Calculated properties

clean (110) surface of InAs, reaction Al (adatom) + In (top layer) → Al (top layer) + In (adatom) (incorporation of an adatom), A = 1.57 nm² per surface cell; r2SCAN+rVV10 (remark: not checked against measurements); incorporation energy E$_{inc}$, negative for favourable incorporation -0.96 eV
clean (110) surface of GaSb, reaction P (adatom) + Sb (top layer) → P (top layer) + Sb (adatom) (incorporation of an adatom), A = 1.58 nm² per surface cell; r2SCAN+rVV10 (remark: not checked against measurements; includes a rearrangement of the surface); incorporation energy E$_{inc}$, negative for favourable incorporation -0.41 eV